DFT results

Formula  System  Method  Reacting Ru-O bond length in reactant 1 [Å]  Mayer bond order in reactant 1 of the Ru–O bond involved in the reaction  Ru partial charge in the first reactant (Hirshfeld scheme) [e]  R_H–I (reacting bond in reactant 2) [Å]  Mayer bond order (MBO) of the reactive H–I bond in the second reactant
gas-phase protolysis Ru(acac)2(CO)2 + HI → Ru(acac)I(CO)2 + Hacac  Hacac: acetylacetone (enol), acac: acetylacetonate  ωB97X-D3(BJ)  2.05  0.96  0.45  1.61  0.99